Relaxed structures from a DFT study of Nb on Hf's site next to Si on Hf's site in HfO2 (P21/c)

They can include metastable forms and reference structures, such as a clean host or a free molecule. Learned potentials proposed many of the starting structures, and made any amorphous part.

A periodic cell (Hf46NbO96Si, charge +1), relaxed in r2SCAN:
144
Lattice="-4.2421 10.3633 -5.2226 4.2421 10.3633 5.2226 11.0983 -5.1817 -5.2226" pbc="T T T"
Hf 7.692 7.55 -8.949
O 5.954 6.734 -8.099
O 6.617 9.119 -7.676
O 6.811 4.418 -7.383
O 8.411 6.698 -7.088
O 8.508 1.744 -7.031
O 3.403 6.966 -7.009
Hf -0.031 7.992 -6.751
Hf 5.138 2.882 -6.665
Nb 5.096 7.971 -6.732
Si 7.825 5.323 -6.368
Hf 7.302 0.238 -6.314
Hf 2.191 5.419 -6.304
Hf 2.2 10.572 -6.32
Hf 7.304 10.598 -6.307
O 9.093 4.328 -6.081
O 9.012 -0.869 -6.022
O 3.886 4.342 -6.028
O 3.956 9.448 -6.05
O -1.208 9.48 -6.019
O 9.006 9.465 -6.02
O 10.862 -3.847 -5.367
O 5.73 1.291 -5.346
O 10.87 1.33 -5.338
O 0.602 6.523 -5.342
O 10.814 6.504 -5.347
O 5.496 6.684 -5.34
O 0.645 11.689 -5.341
O 5.758 11.71 -5.325
O 10.862 11.686 -5.344
O 1.125 9.034 -5.115
O 6.246 9.051 -5.138
O 6.102 3.753 -4.993
O 7.871 5.915 -4.751
O 8.064 0.915 -4.444
O 2.891 6.038 -4.406
O 2.964 11.222 -4.43
O 8.07 11.248 -4.395
O -2.166 11.262 -4.442
Hf 9.745 -0.203 -4.125
Hf 9.782 4.947 -4.116
Hf 4.65 4.967 -4.138
Hf -0.455 10.155 -4.144
Hf 4.685 10.152 -4.128
Hf 9.771 10.155 -4.137
Hf 9.77 15.442 -4.079
Hf 6.84 7.524 -3.78
Hf 6.853 2.367 -3.681
Hf 12.002 2.372 -3.688
Hf 1.773 7.565 -3.706
Hf 11.985 7.56 -3.713
Hf 1.777 12.724 -3.705
Hf 12.054 12.71 -3.723
Hf 6.941 12.774 -3.663
O 8.592 8.583 -3.493
O 8.521 -1.628 -3.37
O 3.46 3.481 -3.393
O 8.572 3.497 -3.411
O -1.606 8.643 -3.42
O 3.486 8.654 -3.418
O -1.696 13.82 -3.356
O 3.477 13.838 -3.41
O 8.73 13.862 -3.354
O 10.404 6.433 -2.762
O 5.3 1.245 -2.719
O 10.425 1.269 -2.726
O 0.19 6.44 -2.728
O 5.31 6.435 -2.733
O 0.185 11.622 -2.728
O 5.354 11.628 -2.732
O 10.456 11.719 -2.723
O 5.331 16.815 -2.727
O 5.781 -1.253 -2.501
O 0.672 3.927 -2.499
O 10.9 3.933 -2.492
O 0.696 9.107 -2.491
O 5.815 9.09 -2.525
O 10.868 9.141 -2.515
O 0.648 14.257 -2.481
O 5.806 14.299 -2.497
O 5.781 3.915 -2.441
O 7.668 6.791 -1.956
O 2.507 1.7 -1.825
O 7.639 1.695 -1.797
O 12.734 1.737 -1.784
O 2.506 6.897 -1.8
O 12.707 6.921 -1.81
O 2.517 12.067 -1.817
O 7.655 12.13 -1.766
O 2.506 17.246 -1.819
Hf 9.313 7.974 -1.563
Hf -0.905 2.821 -1.534
Hf 4.217 2.807 -1.513
Hf 9.338 2.806 -1.509
Hf -0.836 7.942 -1.545
Hf 4.226 7.988 -1.527
Hf -0.908 13.16 -1.521
Hf 4.23 13.176 -1.528
Hf 1.33 0.221 -1.091
Hf 1.336 5.391 -1.082
Hf 6.44 5.39 -1.091
Hf 11.553 5.403 -1.084
Hf 1.328 10.584 -1.094
Hf 6.453 10.594 -1.1
Hf 1.318 15.751 -1.11
O 3.021 4.277 -0.766
O 8.158 4.287 -0.782
O 13.282 4.346 -0.769
O 3.031 9.48 -0.797
O 8.135 9.455 -0.832
O 3.036 14.66 -0.803
O 4.866 6.506 -0.118
O 9.966 6.519 -0.142
O 4.868 11.698 -0.126
O 5.347 3.845 0.145
O 0.219 3.851 0.124
O 10.502 3.856 0.132
O 0.211 9.031 0.137
O 5.353 9.033 0.11
O 10.465 9.029 0.096
O 0.232 14.201 0.1
O 5.358 14.216 0.104
O 0.228 19.408 0.221
O 2.068 6.048 0.82
O 7.206 6.086 0.773
O 12.262 6.07 0.813
O 2.055 11.241 0.797
O 7.185 11.233 0.79
O 2.075 16.417 0.789
Hf 3.771 4.944 1.111
Hf 8.912 4.971 1.085
Hf 3.784 10.147 1.088
Hf 8.896 10.14 1.076
Hf 3.805 15.32 1.078
Hf 5.994 7.55 1.519
Hf 11.104 7.595 1.511
Hf 6.009 12.733 1.518
O 7.708 8.647 1.804
O 2.603 8.66 1.831
O 2.593 13.842 1.803
O 4.43 6.424 2.497
O 4.425 11.624 2.483
O 4.914 9.097 2.755
Hf 3.341 8.015 3.742

A periodic cell (Hf46NbO96Si, net moment 1 μB), relaxed in r2SCAN:
144
Lattice="-4.2421 10.3633 -5.2226 4.2421 10.3633 5.2226 11.0983 -5.1817 -5.2226" pbc="T T T"
Hf 7.69 7.557 -8.958
O 5.997 6.705 -8.136
O 6.698 9.147 -7.746
O 6.82 4.401 -7.372
O 8.431 6.691 -7.098
O 8.509 1.743 -7.025
O 3.365 6.912 -7.034
Hf -0.026 7.991 -6.751
Hf 5.14 2.888 -6.658
Nb 5.121 7.965 -6.742
Si 7.834 5.326 -6.372
Hf 7.303 0.232 -6.307
Hf 2.198 5.427 -6.311
Hf 2.222 10.563 -6.303
Hf 7.29 10.581 -6.317
O 9.102 4.329 -6.084
O 9.014 -0.871 -6.024
O 3.879 4.323 -6.01
O -1.208 9.477 -6.021
O 3.933 9.487 -6.003
O 9.014 9.47 -6.027
O 10.867 -3.848 -5.392
O 5.731 1.29 -5.345
O 10.872 1.329 -5.336
O 0.595 6.521 -5.343
O 10.819 6.506 -5.345
O 0.641 11.692 -5.334
O 5.761 11.72 -5.324
O 10.862 11.688 -5.341
O 5.475 6.674 -5.247
O 1.116 9.031 -5.107
O 6.267 9.071 -5.124
O 6.103 3.751 -4.985
O 7.886 5.916 -4.757
O 8.063 0.906 -4.433
O 2.871 6.021 -4.389
O 2.953 11.232 -4.403
O -2.165 11.255 -4.448
O 8.078 11.255 -4.399
Hf 9.757 -0.212 -4.12
Hf 9.781 4.947 -4.118
Hf 4.659 4.986 -4.137
Hf 4.675 10.146 -4.138
Hf -0.457 10.158 -4.145
Hf 9.766 10.152 -4.136
Hf 9.778 15.446 -4.084
Hf 6.819 7.522 -3.789
Hf 6.853 2.365 -3.677
Hf 11.999 2.368 -3.685
Hf 1.774 7.563 -3.704
Hf 11.983 7.561 -3.714
Hf 1.77 12.73 -3.7
Hf 12.052 12.709 -3.717
Hf 6.944 12.772 -3.667
O 8.6 8.578 -3.498
O 8.539 -1.638 -3.371
O 3.461 3.476 -3.388
O 8.574 3.497 -3.414
O -1.605 8.639 -3.419
O 3.481 8.648 -3.403
O -1.667 13.803 -3.367
O 3.476 13.841 -3.409
O 8.731 13.87 -3.349
O 10.406 6.432 -2.763
O 5.299 1.247 -2.722
O 10.41 1.281 -2.724
O 0.188 6.439 -2.727
O 5.299 6.434 -2.69
O 0.188 11.619 -2.723
O 5.358 11.636 -2.733
O 10.459 11.713 -2.72
O 5.293 16.817 -2.738
O 5.778 -1.251 -2.499
O 0.676 3.929 -2.509
O 10.902 3.934 -2.493
O 0.695 9.108 -2.486
O 5.81 9.088 -2.519
O 10.871 9.137 -2.511
O 0.654 14.262 -2.476
O 5.808 14.303 -2.501
O 5.785 3.919 -2.438
O 7.669 6.788 -1.959
O 2.509 1.699 -1.825
O 7.629 1.717 -1.785
O 12.729 1.734 -1.785
O 2.497 6.905 -1.787
O 12.71 6.922 -1.818
O 2.512 12.078 -1.804
O 7.661 12.123 -1.772
O 2.499 17.253 -1.813
Hf 9.31 7.972 -1.566
Hf -0.901 2.822 -1.544
Hf 4.223 2.804 -1.516
Hf 9.339 2.808 -1.506
Hf -0.833 7.94 -1.543
Hf 4.226 7.987 -1.519
Hf -0.911 13.16 -1.524
Hf 4.235 13.176 -1.53
Hf 1.333 0.221 -1.095
Hf 1.337 5.386 -1.084
Hf 6.437 5.394 -1.086
Hf 11.555 5.407 -1.087
Hf 1.328 10.586 -1.093
Hf 6.454 10.594 -1.107
Hf 1.318 15.753 -1.105
O 3.027 4.282 -0.77
O 8.16 4.295 -0.784
O 13.282 4.343 -0.78
O 3.031 9.487 -0.796
O 8.135 9.451 -0.832
O 3.038 14.667 -0.808
O 4.859 6.508 -0.1
O 9.967 6.517 -0.143
O 4.869 11.688 -0.134
O 0.224 3.847 0.093
O 5.349 3.848 0.147
O 10.505 3.861 0.131
O 0.214 9.029 0.139
O 5.353 9.031 0.113
O 10.466 9.028 0.102
O 0.234 14.203 0.102
O 5.346 14.199 0.104
O 0.23 19.406 0.221
O 2.062 6.037 0.826
O 7.202 6.089 0.776
O 12.273 6.077 0.791
O 2.054 11.238 0.802
O 7.189 11.231 0.785
O 2.073 16.415 0.795
Hf 3.772 4.944 1.113
Hf 8.912 4.973 1.084
Hf 3.785 10.147 1.088
Hf 8.902 10.137 1.079
Hf 3.81 15.319 1.072
Hf 5.991 7.551 1.525
Hf 11.113 7.582 1.532
Hf 6.019 12.734 1.512
O 2.605 8.651 1.824
O 7.702 8.654 1.807
O 2.594 13.841 1.795
O 4.426 6.423 2.504
O 4.431 11.625 2.471
O 4.908 9.096 2.756
Hf 3.336 8.01 3.742

A periodic cell (Hf46NbO96Si, charge -1, net moment 2 μB), relaxed in r2SCAN:
144
Lattice="-4.2421 10.3633 -5.2226 4.2421 10.3633 5.2226 11.0983 -5.1817 -5.2226" pbc="T T T"
Hf 7.74 7.527 -8.879
O 6.106 6.429 -7.923
O 6.644 3.864 -7.738
O 6.645 9.089 -7.702
O 8.492 1.71 -7.045
O 3.311 6.91 -7.029
O 8.485 6.888 -7.041
Hf 5.096 2.795 -6.763
Hf 5.078 7.918 -6.714
Hf -0.029 8.014 -6.749
Hf 2.087 5.422 -6.376
Hf 7.319 0.225 -6.302
Hf 2.209 10.58 -6.313
Hf 7.307 10.557 -6.317
Nb 7.188 5.386 -6.224
O 3.827 4.333 -6.107
O -1.178 9.539 -6.06
O 9.03 -0.878 -6.026
O 8.99 4.284 -6.014
O 3.91 9.467 -6.022
O 9.031 9.494 -6.024
O 0.649 11.733 -5.353
O 10.857 -3.853 -5.337
O 10.845 1.344 -5.34
O 5.763 1.366 -5.347
O 0.638 6.528 -5.331
O 10.856 6.505 -5.334
O 5.733 11.661 -5.343
O 10.84 11.707 -5.317
O 5.433 6.329 -5.195
O 6.207 8.922 -5.107
O 1.114 9.021 -5.105
O 5.909 3.927 -4.972
Si 4.384 4.909 -4.617
O 3.005 5.96 -4.456
O -2.146 11.267 -4.463
O 8.043 0.877 -4.411
O 8.014 6.056 -4.407
O 2.932 11.207 -4.396
O 8.027 11.202 -4.406
Hf 9.743 4.965 -4.159
Hf 9.751 -0.221 -4.122
Hf -0.447 10.147 -4.141
Hf 4.657 10.116 -4.14
Hf 9.749 10.114 -4.116
Hf 9.775 15.315 -4.127
Hf 6.821 2.429 -3.671
Hf 11.983 2.379 -3.699
Hf 1.802 7.518 -3.699
Hf 11.985 7.549 -3.697
Hf 1.747 12.735 -3.698
Hf 6.866 12.721 -3.716
Hf 11.971 12.747 -3.7
O 3.669 3.674 -3.565
Hf 6.797 7.466 -3.649
O 8.587 -1.735 -3.4
O 8.583 3.457 -3.423
O -1.631 8.649 -3.438
O 3.497 8.599 -3.427
O 8.565 8.624 -3.407
O -1.655 13.826 -3.409
O 3.474 13.808 -3.432
O 8.575 13.814 -3.436
O 10.427 1.248 -2.73
O 5.301 1.252 -2.735
O 0.196 6.429 -2.735
O 10.422 6.435 -2.73
O 0.193 11.604 -2.73
O 5.293 11.618 -2.73
O 10.396 11.603 -2.716
O 5.258 16.815 -2.743
O 5.325 6.437 -2.587
O 5.79 -1.254 -2.5
O 0.702 3.931 -2.506
O 10.902 3.924 -2.51
O 0.699 9.088 -2.508
O 5.788 9.115 -2.492
O 10.911 9.098 -2.493
O 0.665 14.281 -2.475
O 5.77 14.293 -2.524
O 5.972 3.79 -2.298
O 2.564 1.793 -1.884
O 7.655 1.67 -1.816
O 12.723 1.72 -1.792
O 2.493 6.906 -1.8
O 7.651 6.876 -1.782
O 12.744 6.896 -1.802
O 2.493 12.092 -1.793
O 7.607 12.096 -1.813
O 2.492 17.287 -1.779
Hf -0.877 2.809 -1.52
Hf 9.332 2.798 -1.535
Hf 4.293 2.892 -1.543
Hf 4.248 7.943 -1.513
Hf -0.906 8.007 -1.527
Hf 9.326 7.989 -1.534
Hf -0.931 13.138 -1.521
Hf 4.207 13.163 -1.533
Hf 1.356 0.273 -1.118
Hf 1.32 5.397 -1.078
Hf 6.417 5.389 -1.08
Hf 11.55 5.395 -1.093
Hf 1.335 10.562 -1.088
Hf 6.435 10.582 -1.097
Hf 1.306 15.758 -1.074
O 3.053 4.332 -0.806
O 8.189 4.318 -0.804
O 13.271 4.313 -0.807
O 3.066 9.506 -0.811
O 8.162 9.511 -0.81
O 3.05 14.691 -0.82
O 9.99 6.514 -0.115
O 4.891 11.721 -0.11
O 4.844 6.529 -0.041
O 0.241 3.844 0.12
O 10.484 3.825 0.102
O 0.243 9.036 0.107
O 5.379 9.039 0.12
O 10.469 9.036 0.116
O 0.239 14.206 0.13
O 5.353 14.233 0.094
O 0.263 19.41 0.099
O 5.332 3.876 0.174
O 12.29 6.041 0.812
O 2.052 6.052 0.818
O 7.177 6.052 0.829
O 2.077 11.233 0.811
O 7.218 11.285 0.784
O 2.062 16.407 0.813
Hf 3.771 4.967 1.12
Hf 8.887 4.956 1.062
Hf 3.801 10.156 1.085
Hf 8.911 10.154 1.085
Hf 3.773 15.328 1.096
Hf 5.998 7.556 1.539
Hf 11.117 7.558 1.514
Hf 6.079 12.804 1.49
O 2.618 8.643 1.802
O 7.716 8.663 1.802
O 2.615 13.821 1.808
O 4.426 6.439 2.532
O 4.484 11.657 2.476
O 4.923 9.131 2.727
Hf 3.353 7.998 3.707

A periodic cell (Hf94NbO192Si, charge +1), relaxed in r2SCAN:
288
Lattice="11.9696 0 -10.4452 -14.469 -5.1817 -5.2226 -8.4842 10.3633 -10.4452" pbc="T T T"
O -6.556 6.435 -23.613
O -11.019 4.413 -23.05
O -4.24 6.911 -22.685
Hf -7.561 2.758 -22.437
Hf -2.508 7.991 -22.404
Si -10.004 5.321 -22.041
Hf -5.406 5.402 -21.981
O -8.731 4.331 -21.758
O -13.959 4.348 -21.695
O -6.962 1.324 -21.005
O -7.021 6.5 -21.01
O -1.855 6.531 -20.991
O -6.52 3.844 -20.761
O -1.356 9.04 -20.758
O -11.742 3.752 -20.658
O -9.967 5.907 -20.425
O -4.661 0.859 -20.082
O -4.681 6.049 -20.083
O 0.468 6.093 -20.062
Hf -8.049 4.94 -19.788
Hf -13.198 4.964 -19.807
Hf -2.936 4.983 -19.796
Hf 2.155 10.261 -19.75
Hf -5.831 2.361 -19.361
Hf -5.847 7.554 -19.372
Hf -10.991 2.36 -19.347
Hf -0.674 7.598 -19.328
O -14.379 3.472 -19.069
O -9.267 3.488 -19.094
O -4.124 3.468 -19.094
O -4.131 8.643 -19.093
O 1.116 8.692 -19.013
O -7.422 1.26 -18.396
O -2.301 1.265 -18.392
O -12.539 6.432 -18.404
O -7.433 6.414 -18.423
O -2.26 6.467 -18.396
O 2.852 6.555 -18.382
O -6.933 -1.256 -18.172
O -17.166 3.929 -18.169
O -6.937 3.921 -18.172
O -1.815 3.946 -18.162
O -1.814 9.127 -18.163
O -12.062 3.917 -18.117
O -10.176 6.782 -17.63
O -10.226 1.719 -17.453
O -5.101 1.722 -17.479
O 0.008 1.731 -17.461
O -5.115 6.905 -17.48
O 5.145 6.936 -17.463
O 0.042 6.964 -17.423
Hf -3.397 -2.364 -17.205
Hf -13.628 2.813 -17.175
Hf -8.513 2.806 -17.188
Hf -3.38 2.819 -17.193
Hf 1.732 2.819 -17.192
Hf -8.532 7.959 -17.225
Hf -3.389 7.997 -17.195
Hf 1.77 8.068 -17.105
Hf -11.411 0.215 -16.751
Hf -6.296 0.224 -16.763
Hf -1.177 0.226 -16.753
Hf -16.514 5.399 -16.759
Hf -11.408 5.388 -16.765
Hf -6.285 5.396 -16.756
Hf -1.152 5.425 -16.753
Hf 3.952 5.421 -16.75
O -9.688 -0.865 -16.478
O -4.585 -0.877 -16.469
O -19.909 4.305 -16.473
O -14.795 4.324 -16.468
O -9.694 4.293 -16.459
O -4.57 4.314 -16.478
O 0.552 4.324 -16.481
O -4.578 9.491 -16.482
O -2.73 -3.845 -15.81
O -12.98 1.334 -15.771
O -7.87 1.339 -15.782
O -2.746 1.344 -15.785
O 2.355 1.325 -15.779
O -12.972 6.517 -15.788
O -7.865 6.515 -15.804
O -2.746 6.525 -15.789
O 2.374 6.473 -15.782
O -7.377 -1.321 -15.559
O -17.591 3.847 -15.558
O 2.87 3.837 -15.563
O -7.37 3.852 -15.558
O -2.249 3.859 -15.559
O -2.264 9.04 -15.563
O -2.278 -1.326 -15.545
O -12.487 3.852 -15.53
O -7.383 9.028 -15.549
O -0.425 -4.292 -14.882
O -5.546 0.899 -14.885
O 4.679 0.865 -14.859
O -10.636 6.097 -14.898
O -5.553 6.053 -14.865
O 4.695 6.06 -14.858
O -10.672 0.868 -14.847
O -0.445 0.855 -14.85
O -15.78 6.045 -14.85
O -0.435 6.046 -14.845
Hf -8.956 -0.211 -14.58
Hf -3.852 -0.204 -14.575
Hf 1.266 -0.233 -14.57
Hf -19.16 4.976 -14.592
Hf -14.051 4.972 -14.572
Hf -8.944 4.97 -14.584
Hf -3.825 4.97 -14.584
Hf 1.292 4.961 -14.582
Hf 6.402 4.96 -14.58
Hf -3.835 10.149 -14.58
Hf -1.662 -2.815 -14.174
Hf -16.93 2.375 -14.156
Hf -1.61 2.382 -14.152
Hf -6.741 -2.768 -14.146
Hf -11.843 2.38 -14.134
Hf -6.729 2.38 -14.149
Hf 3.496 2.368 -14.149
Hf -11.832 7.564 -14.143
Hf -6.732 7.556 -14.146
Hf -1.611 7.564 -14.143
O -10.124 -1.733 -13.873
O -15.214 3.448 -13.869
O 0.119 3.443 -13.875
O -20.302 3.456 -13.867
O -5.008 3.469 -13.863
O 5.222 3.454 -13.874
O -5.013 8.643 -13.864
O 0.058 -1.737 -13.819
O -5.077 -1.632 -13.815
O -10.13 3.482 -13.847
O -10.128 8.665 -13.833
O -3.401 -3.634 -13.319
O 1.931 1.24 -13.17
O -13.41 1.255 -13.163
O -8.3 1.263 -13.168
O -3.181 1.263 -13.177
O 7.046 1.259 -13.175
O -13.4 6.446 -13.166
O -8.298 6.44 -13.175
O -3.186 6.439 -13.176
O 1.918 6.431 -13.159
O -12.919 -1.261 -12.946
O -2.74 -1.252 -12.909
O 2.392 -1.279 -12.929
O -7.826 -1.246 -12.941
O -17.998 3.923 -12.94
O -12.917 3.936 -12.924
O -7.804 3.924 -12.944
O -2.688 3.925 -12.949
O 2.426 3.921 -12.947
O -7.814 9.097 -12.907
O -0.941 -3.666 -12.315
O -5.973 1.703 -12.261
O 9.364 1.718 -12.259
O -5.961 -3.397 -12.228
O -16.212 1.731 -12.242
O -11.101 1.737 -12.233
O -0.869 1.723 -12.245
O 4.238 1.722 -12.247
O -11.089 6.91 -12.244
O -5.98 6.9 -12.25
O -0.884 6.914 -12.239
Hf -9.397 -2.369 -11.967
Nb -4.263 -2.395 -11.957
Hf 0.844 -2.392 -11.974
Hf -14.486 2.811 -11.96
Hf -9.383 2.821 -11.959
Hf -4.263 2.808 -11.977
Hf 0.853 2.802 -11.972
Hf 5.957 2.811 -11.975
Hf -4.259 7.985 -11.973
Hf -9.39 8.015 -11.929
Hf -7.161 5.396 -11.554
Hf -7.177 -4.945 -11.516
Hf -17.363 0.199 -11.533
Hf -12.278 0.22 -11.533
Hf -7.169 0.219 -11.547
Hf -2.052 0.226 -11.544
Hf 3.071 0.212 -11.533
Hf 8.179 0.225 -11.532
Hf -12.269 5.41 -11.521
Hf -2.04 5.396 -11.541
O -15.649 -0.872 -11.262
O -10.554 -0.856 -11.255
O -5.414 -0.915 -11.282
O -0.357 -0.921 -11.264
O 4.8 -0.868 -11.251
O -15.656 4.325 -11.251
O -5.439 4.308 -11.253
O -0.317 4.317 -11.265
O -10.543 4.335 -11.227
O -10.547 9.521 -11.207
O -8.764 -3.834 -10.56
O -3.867 -3.689 -10.565
O -13.841 1.342 -10.553
O -8.721 1.338 -10.564
O -3.621 1.328 -10.565
O 1.486 1.312 -10.564
O 6.596 1.343 -10.564
O -8.705 6.523 -10.562
O -3.612 6.511 -10.561
O -3.125 -1.328 -10.375
O 1.977 -1.355 -10.348
O -13.346 -1.336 -10.334
O -8.238 -1.327 -10.333
O -3.12 3.836 -10.339
O 1.986 3.834 -10.335
O -13.345 3.861 -10.32
O -8.233 3.856 -10.328
O -8.251 9.054 -10.22
O -6.407 0.861 -9.656
O -6.477 -4.326 -9.618
O -1.314 0.836 -9.635
O -11.531 0.875 -9.631
O 3.803 0.856 -9.635
O 8.894 0.897 -9.633
O -1.307 6.032 -9.629
O -6.4 6.053 -9.642
Hf -14.908 -0.215 -9.355
Hf -9.814 -0.21 -9.355
Hf -4.693 -0.227 -9.361
Hf 0.402 -0.245 -9.369
Hf 5.54 -0.209 -9.355
Hf -4.675 4.947 -9.369
Hf 0.419 4.959 -9.358
Hf -9.792 4.998 -9.344
Hf -2.525 -2.851 -9.009
Hf -12.709 -2.813 -8.929
Hf -7.609 -2.802 -8.919
Hf -12.696 2.387 -8.916
Hf -7.585 2.374 -8.931
Hf -2.477 2.36 -8.926
Hf 2.624 2.361 -8.925
Hf -7.519 7.537 -8.942
O -0.768 -1.805 -8.717
O -16.098 -1.722 -8.651
O -0.755 3.437 -8.658
O -10.99 -1.719 -8.643
O -5.885 -1.715 -8.645
O -10.977 3.48 -8.64
O -5.865 3.455 -8.65
O -4.056 1.236 -7.951
O 1.053 1.233 -7.956
O -9.162 1.276 -7.953
O -4.043 6.431 -7.952
O -9.176 -3.922 -7.945
O 6.192 1.273 -7.94
O -3.542 -1.289 -7.76
O -13.789 -1.252 -7.717
O 1.518 -1.281 -7.727
O -8.687 -1.244 -7.713
O -3.551 3.915 -7.729
O -8.672 3.975 -7.727
O -11.966 -3.466 -7.038
O -6.862 -3.446 -7.016
O -6.858 1.731 -7.028
O -1.74 1.709 -7.032
O 3.357 1.721 -7.025
Hf -5.138 -2.376 -6.755
Hf -0.016 2.796 -6.753
Hf -10.251 -2.374 -6.746
Hf -5.132 2.807 -6.747
Hf -13.134 -4.962 -6.312
Hf -8.034 0.221 -6.307
Hf -2.922 0.204 -6.323
Hf 2.183 0.204 -6.314
O -11.442 -0.886 -6.013
O -6.309 -0.863 -6.036
O -1.222 -0.921 -6.047
O -6.297 4.325 -6.039
O -9.6 -3.846 -5.337
O -4.49 1.33 -5.343
O 0.615 1.328 -5.347
O -9.119 -1.335 -5.098
O -3.997 -1.336 -5.12
O -3.989 3.841 -5.116
O -2.173 0.864 -4.438
O 2.926 0.863 -4.421
Hf -5.57 -0.216 -4.137
Hf -0.459 -0.223 -4.134
Hf -8.459 -2.808 -3.7
Hf -3.35 2.367 -3.709
O -6.745 -1.723 -3.416
O 0.19 1.251 -2.739
O -4.432 -1.252 -2.493
